Calculated properties

When δ-AuSn (uniaxial [11-20] strain of -0.5%) is calculated with DFT (PBEsol), the DOS near EF (about ±0.2 eV) is 0.321 states/eV per atom, the Fermi-surface average of vF is 11.41 10⁵ m/s, the orientationally averaged unscreened plasma frequency is 7.375 eV and the mean ρ0 × λ over crystal directions is 10.82 10⁻¹⁶ Ω m².
When trigonal S2Se3Sn3Te (No. 156) is calculated with rVV10, the DOS near EF (about ±0.2 eV) is 0.225 states/eV per atom, the GH is 14.46 GPa, the isotropic Young's modulus in the Voigt–Reuss–Hill (VRH) scheme is 37.85 GPa, the elastic stiffness c11 is 80.32 GPa, the elastic stiffness c12 is 30.60 GPa and the elastic stiffness c13 is 19.66 GPa.
We ran LAK on cubic AgIn2 (No. 225) (in the CuIn2 lattice) and found that its DOS near EF (about ±0.2 eV) is 0.320 states/eV per atom and its Fermi-surface average of vF is 13.44 10⁵ m/s.
We ran DFT (PBEsol) on tetragonal Pd2SnTi (No. 123) and found that its DOS near EF (about ±0.2 eV) is 0.354 states/eV per atom, its Fermi-surface average of vF is 5.084 10⁵ m/s, its GH is 36.87 GPa, its isotropic Young's modulus in the Voigt–Reuss–Hill (VRH) scheme is 102.0 GPa, its elastic stiffness c11 is 185.5 GPa and its elastic stiffness c12 is 151.7 GPa.
We ran DFT (r2SCAN) on orthorhombic GeMgPdPt (No. 47) and found that its DOS near EF (about ±0.2 eV) is 0.426 states/eV per atom, its Fermi-surface average of vF is 6.696 10⁵ m/s, its orientationally averaged unscreened plasma frequency is 6.789 eV and its mean ρ0 × λ over crystal directions is 9.676 10⁻¹⁶ Ω m².
When orthorhombic Fe2Gd2Mn (No. 71) is calculated with PBEsol+SOC, the DOS near EF (about ±0.2 eV) is 1.137 states/eV per atom, the largest atomic spin magnetic moment is 6.864 μ_B and the maximum on-site orbital magnetic moment (absolute value) is 0.022 μ_B.
When tetragonal Al2MnPb (No. 139) is calculated with HISS, the DOS near EF (about ±0.2 eV) is 0.382 states/eV per atom, the spin polarization near the Fermi level is -8.84 % and the largest atomic spin magnetic moment is 4.545 μ_B.
When tetragonal AgPtTi4 (No. 123) is calculated with vdW-DF3-opt1, the DOS near EF (about ±0.2 eV) is 0.590 states/eV per atom.
We ran r2SCAN-L on Sr2InSi (Amm2) and found that its DOS near EF (about ±0.2 eV) is 0.336 states/eV per atom and its Fermi-surface average of vF is 3.913 10⁵ m/s.
When rhombohedral CaCuGaPd (No. 160) is calculated with N12-SX, the DOS near EF (about ±0.2 eV) is 0.374 states/eV per atom and the Fermi-surface average of vF is 8.915 10⁵ m/s.
We ran rVV10 on cubic Au2HfZn (No. 225) and found that its DOS near EF (about ±0.2 eV) is 0.443 states/eV per atom and its Fermi-surface average of vF is 7.071 10⁵ m/s.
We ran HISS on tetragonal Al3MoZr4 (No. 139) and found that its DOS near EF (about ±0.2 eV) is 0.458 states/eV per atom.